DFT results

## tetragonal Sr2Ir3PdGe4 (space group P-4m2, no. 115)
r²SCAN results
stiffness matrix element C11: 163 GPa
stiffness matrix element C12: 94.0 GPa
stiffness matrix element C13: 113 GPa
stiffness matrix element C33: 169 GPa
stiffness matrix element C44: 48.8 GPa
stiffness matrix element C66: 8.8 GPa

## triclinic C10H14CdN4O4 (space group P-1, no. 2)
r2SCAN+rVV10 results
stiffness matrix element C11: 37.8 GPa
stiffness matrix element C12: 12.0 GPa
stiffness matrix element C13: 11.6 GPa
stiffness matrix element C22: 20.8 GPa
stiffness matrix element C23: 8.1 GPa
stiffness matrix element C33: 20.6 GPa

## triclinic C14H14OSe (space group P-1, no. 2)
r2SCAN+rVV10 results
stiffness matrix element C11: 17.0 GPa
stiffness matrix element C12: 8.4 GPa
stiffness matrix element C13: 7.3 GPa
stiffness matrix element C22: 29.0 GPa
stiffness matrix element C23: 8.2 GPa
stiffness matrix element C33: 22.6 GPa

## Y3BS2 (space group Fddd)
r²SCAN results
stiffness matrix element C44: 52.2 GPa
stiffness matrix element C55: 84.1 GPa
stiffness matrix element C66: 53.9 GPa

## triclinic Ba2Sr2Ca3 (space group P-1, no. 2)
r²SCAN results
stiffness matrix element C45: 2.4 GPa
stiffness matrix element C46: 2.9 GPa
stiffness matrix element C56: 0.3 GPa

## CeVOTe2 (space group C2/m)
r²SCAN results
stiffness matrix element C46: 13.8 GPa

## hexagonal ZrTi6Bi6 (space group P6/mmm, no. 191)
r²SCAN results
stiffness matrix element C11: 179 GPa
stiffness matrix element C12: 58.7 GPa
stiffness matrix element C13: 45.5 GPa
stiffness matrix element C33: 180 GPa
stiffness matrix element C44: 44.4 GPa

## Hf2V2GeSi (space group P4mm)
r²SCAN results
stiffness matrix element C11: 224 GPa
stiffness matrix element C12: 179 GPa
stiffness matrix element C13: 93.7 GPa
stiffness matrix element C33: 338 GPa
stiffness matrix element C44: 113 GPa
stiffness matrix element C66: 167 GPa